Within PBEsol, CeBrCl₂ [Pm, No. 6] is found to have an average distance from the Ce site to its 9 nearest neighbors of 2.947 Å.